Computed values

With PBEsol on HSE06 geometries, we obtain for gallium at the silicon position neighboring vanadium at the silicon position in 4H-silicon carbide (4H polytype, charge -1, spin 1/2, on the hexagonal site of Si and the quasi-cubic site of Si, about Cs symmetry, nucleus: Si with 4 C at 1.84 to 1.90 Å, 3.12 Å from the atom with the most spin, mean of 2 alike) (remark: the isotropic part lacks core polarization) an isotropic hyperfine interaction with the ²⁹Si nucleus of -33.9 MHz and an axial spin-dipolar term b of the ²⁹Si A-tensor (A∥ = a_iso + 2b) of -1.58 MHz.